Co(iPr-dad)2 adsorbed on Co/Si-terminated CoSi(100) precovered with 0.6 iPr-dad per nm², 1.56 nm² cell, iPr-dad: 1,4-diisopropyl-1,4-diazabutadiene by optB88-vdW//rev-vdW-DF2 (remark: the same calculation in rev-vdW-DF2 missed its lab check on clean surfaces) -> energy of adsorption (negative = exothermic) -2.25 eV, weakening of adsorption relative to the clean surface (positive if weaker) 0.03 eV
AlH2(dmap) adsorbed on Al-terminated Ni2Al3(10-11), dmap: 1-dimethylamino-2-propoxide by rev-vdW-DF2 (remark: this method missed its lab check) -> energy of adsorption (negative = exothermic) -2.55 eV, formation energy (reference states: Al(s), CH4(g), H2O(g), NH3(g), H2(g)) 1.18 eV
HNEt2 adsorbed on Si(111), with one H on each top Si atom, undissociated, 0.87 molecules/nm² by RPBE-D3//r2SCAN+rVV10 (remark: not checked against measurements) -> adsorption energy, defined as E(adsorbate/surface) − E(surface) − E(free adsorbate) -0.33 eV
AlCpI2 adsorbed on Al/Cu-terminated η2-CuAl(001) (axes b < c < a) by rev-vdW-DF2 (remark: this method missed its lab check; an adsorbate's ring lies on the surface, and has nearly left its metal) -> energy of adsorption (negative = exothermic) -2.68 eV, formation energy referenced to solid Al and gas-phase CH4, HI and H2 1.20 eV
SiH4 adsorbed on Ru(10-15) with an O precoverage of 8.9 nm⁻², surface cell area 1.35 nm² by optB88-vdW//rev-vdW-DF2 (remark: the same calculation in rev-vdW-DF2 missed its lab check on clean surfaces; the layer rearranges into a higher form than its reference, and a lower one may exist; it may split as it lands; the search may have missed a lower arrangement of the layer) -> energy of adsorption (negative = exothermic) -1.07 eV
N* on clean InAs(110), coverage of 0.64 nm⁻² by HSE06-D3//r2SCAN+rVV10 (remark: the same calculation in r2SCAN+rVV10 missed its lab check; a bond of the surface opens) -> adsorption energy, defined as E(adsorbate/surface) − E(surface) − E(free adsorbate) -2.64 eV, energy of adsorption from half an isolated N2 molecule 2.26 eV
CH2CHCHCH2-precovered Mo(110) (1.8 CH2CHCHCH2 per nm²) with adsorbed NH3, surface cell area 1.12 nm² by RPBE//rev-vdW-DF2 (remark: the same calculation in rev-vdW-DF2 missed its lab check on clean surfaces; the layer has a lower arrangement that the search missed) -> energy of adsorption (negative = exothermic) -0.41 eV, weakening of adsorption relative to the clean surface (positive if weaker) 0.26 eV
atomic Cl adsorbed on Al/Ir-terminated IrAl(110) precovered with 7.8 Cl per nm², 1.02 nm² cell by r2SCAN+rVV10//rev-vdW-DF2 (remark: the same calculation in rev-vdW-DF2 missed its lab check on clean surfaces; the layer rearranges into a higher form than its reference, and a lower one may exist) -> energy of adsorption (negative = exothermic) -2.20 eV, weakening of adsorption relative to the clean surface (positive if weaker) 1.18 eV
W(CO)6 adsorbed on bare GaAs(110), coverage 0.74 per nm², intact by rev-vdW-DF2//r2SCAN+rVV10 (remark: the same calculation in r2SCAN+rVV10 missed its lab check) -> adsorption energy, defined as E(adsorbate/surface) − E(surface) − E(free adsorbate) -0.42 eV
adsorbed AsH3 on hydroxylated bixbyite-type Y2O3(111), 3.1 bridging OH/nm², undissociated, 0.52 molecules/nm² by rev-vdW-DF2//r2SCAN+rVV10 (remark: not checked against measurements) -> adsorption energy, defined as E(adsorbate/surface) − E(surface) − E(free adsorbate) -0.37 eV
SiMe3Cl adsorbed on AlN(10-10), with one NH2 on each top Al and one H on each top N, undissociated, 1.08 molecules/nm² by rev-vdW-DF2//r2SCAN+rVV10 (remark: not checked against measurements) -> adsorption energy, defined as E(adsorbate/surface) − E(surface) − E(free adsorbate) -0.37 eV
SiH3Cl* on Si-terminated NbSi2(10-12) precovered by N(CH3)2* at 3.9 nm⁻², surface cell area 1.53 nm² by RPBE//rev-vdW-DF2 (remark: the same calculation in rev-vdW-DF2 missed its lab check on clean surfaces; an adsorbed state may be short-lived) -> energy of adsorption (negative = exothermic) 0.22 eV
NiCl2(ads) on (Ni,Si)-terminated NiSi(111) with N(CH3)2(ads) already present at 3.5 nm⁻², surface cell area 1.16 nm² by RPBE//rev-vdW-DF2 (remark: the same calculation in rev-vdW-DF2 missed its lab check on clean surfaces; the layer rearranges into a higher form than its reference, and a lower one may exist; it may split as it lands) -> energy of adsorption (negative = exothermic) -1.44 eV, weakening of adsorption relative to the clean surface (positive if weaker) 1.50 eV
Sn(NMe2)4 adsorbed on bare β-Si3N4(0001), coverage 0.67 per nm², intact by r2SCAN+rVV10 (remark: not checked against measurements; the surface is metastable, as it has a lower form) -> adsorption energy, defined as E(adsorbate/surface) − E(surface) − E(free adsorbate) -5.89 eV
SiF4 adsorbed on bare GaN(10-10), coverage 1.01 per nm², intact by r2SCAN+rVV10 (remark: not checked against measurements; partly dissociated, with a bond stretched by over 18%) -> adsorption energy, defined as E(adsorbate/surface) − E(surface) − E(free adsorbate) -2.42 eV
Cl adatom on O-precovered, Si-terminated Mo3Si(110) (5.9 O/nm²), surface cell area 1.35 nm² by r2SCAN+rVV10//rev-vdW-DF2 (remark: the same calculation in rev-vdW-DF2 missed its lab check on clean surfaces) -> energy of adsorption (negative = exothermic) -3.42 eV, weakening of adsorption relative to the clean surface (positive if weaker) -0.07 eV
SiH2Cl2* on Si-terminated PtSi(011) (b < a < c) at a preadsorbed Cl coverage of 6.3 nm⁻², surface cell area 1.58 nm² by RPBE//rev-vdW-DF2 (remark: the same calculation in rev-vdW-DF2 missed its lab check on clean surfaces; the surface itself rearranges) -> energy of adsorption (negative = exothermic) 0.23 eV, weakening of adsorption relative to the clean surface (positive if weaker) 0.00 eV
Ni(dmap)2 adsorbed on Al-terminated NiAl(100), dmap: 1-dimethylamino-2-propoxide by RPBE//rev-vdW-DF2 (remark: the same calculation in rev-vdW-DF2 missed its lab check; a bond is so stretched that an adsorbate may be little more than its pieces) -> energy of adsorption (negative = exothermic) -3.58 eV, formation energy (reference states: Ni(s), CH4(g), H2O(g), NH3(g), H2(g)) 9.00 eV
H2O adsorbed on Al/Rh-terminated RhAl(110) precovered with 8.9 O per nm², 1.01 nm² cell by rev-vdW-DF2 (remark: this method missed its lab check on clean surfaces; the surface itself rearranges; may include a further rebuilding of the surface) -> energy of adsorption (negative = exothermic) -1.24 eV, weakening of adsorption relative to the clean surface (positive if weaker) -0.71 eV
SiF4 adsorbed on Si-terminated tetragonal WSi2(112) precovered with 9.6 F per nm², 1.24 nm² cell by RPBE//rev-vdW-DF2 (remark: the same calculation in rev-vdW-DF2 missed its lab check on clean surfaces; the surface itself rearranges; may include a further rebuilding of the surface) -> energy of adsorption (negative = exothermic) 0.08 eV, weakening of adsorption relative to the clean surface (positive if weaker) 0.01 eV
OH adsorbed on bare amorphous Al2O3, coverage 0.90 per nm², intact by rev-vdW-DF2//r2SCAN+rVV10 (remark: not checked against measurements; one small patch, and a learned potential made the glass; a bond of the surface opens) -> adsorption energy, defined as E(adsorbate/surface) − E(surface) − E(free adsorbate) -2.33 eV
trifluoroacetylacetone (enol) adsorbed on bare monoclinic HfO2(-111), undissociated, 0.76 molecules/nm² by RPBE-D3//r2SCAN+rVV10 (remark: not checked against measurements; at best metastable, as a reacted form is lower in r2SCAN+rVV10) -> adsorption energy, defined as E(adsorbate/surface) − E(surface) − E(free adsorbate) -1.33 eV
(1,5-cyclooctadiene)(ethylcyclopentadienyl)iridium adsorbed on bare Ir(111), undissociated, 0.63 molecules/nm² by r2SCAN+rVV10 (remark: this method missed its lab check; partly dissociated, with a bond stretched by over 18%) -> adsorption energy, defined as E(adsorbate/surface) − E(surface) − E(free adsorbate) -1.78 eV
Cu(P(CH3)3)(acac) adsorbed on Al-terminated θ-CuAl2(001) precovered with 8.2 O per nm², 1.83 nm² cell, acac: acetylacetonate by r2SCAN+rVV10//rev-vdW-DF2 (remark: the same calculation in rev-vdW-DF2 missed its lab check on clean surfaces; the surface itself rearranges; the layer rearranges into a lower form than its reference; it may split as it lands; the search may have missed a lower arrangement of the layer) -> energy of adsorption (negative = exothermic) -4.38 eV
Al(CH3)3 adsorbed on Al/Co-terminated CoAl(110) precovered with 6.6 CH3 per nm², 0.91 nm² cell by optB88-vdW//rev-vdW-DF2 (remark: the same calculation in rev-vdW-DF2 missed its lab check on clean surfaces) -> energy of adsorption (negative = exothermic) -0.68 eV
TaCl5 adsorbed on Si-terminated TaSi2(10-12) precovered with 7.9 Cl per nm², 1.53 nm² cell by optB88-vdW//rev-vdW-DF2 (remark: the same calculation in rev-vdW-DF2 missed its lab check on clean surfaces; the surface itself rearranges; the layer rearranges into a lower form than its reference; may include a further rebuilding of the surface) -> energy of adsorption (negative = exothermic) -0.59 eV
MoBr4 adsorbed on the Br-precovered (6.5 nm⁻²), Si-terminated (112) surface of tetragonal MoSi2, surface cell area 1.24 nm² by rev-vdW-DF2 (remark: this method missed its lab check on clean surfaces; the surface itself rearranges; the layer has a lower arrangement that the search missed) -> energy of adsorption (negative = exothermic) -0.48 eV
atomic I adsorbed on Rh(111) precovered with 1.9 (EtCp) per nm², 1.57 nm² cell by RPBE//rev-vdW-DF2 (remark: the same calculation in rev-vdW-DF2 missed its lab check on clean surfaces) -> energy of adsorption (negative = exothermic) -2.54 eV
HfI3 adsorbed on HfN(100) exposing both Hf and N atoms by rev-vdW-DF2 (remark: this method missed its lab check) -> energy of adsorption (negative = exothermic) -4.60 eV, formation energy referenced to solid Hf and gas-phase HI and H2 -6.67 eV
TaCl5 adsorbed on fluorinated anatase TiO2(101), with 5.2 terminal F and 5.2 bridging F per nm², undissociated, 0.86 molecules/nm² by ωB97M-V//r2SCAN+rVV10 (remark: not checked against measurements) -> adsorption energy, defined as E(adsorbate/surface) − E(surface) − E(free adsorbate) -0.71 eV
SiH3Cl adsorbed on Si-terminated CoSi2(111) precovered with 9.9 Cl per nm², 1.12 nm² cell by r2SCAN+rVV10//rev-vdW-DF2 (remark: the same calculation in rev-vdW-DF2 missed its lab check on clean surfaces; the surface itself rearranges; the layer has a lower arrangement that the search missed; may include a further rebuilding of the surface) -> energy of adsorption (negative = exothermic) -0.26 eV, weakening of adsorption relative to the clean surface (positive if weaker) 0.03 eV
iPrOH adsorbed on bare In0.5Ga0.5As(110), undissociated, 0.69 molecules/nm² by ωB97M-V//r2SCAN+rVV10 (remark: the same calculation in r2SCAN+rVV10 missed its lab check; the alloy is an ordered stand-in) -> adsorption energy, defined as E(adsorbate/surface) − E(surface) − E(free adsorbate) -1.17 eV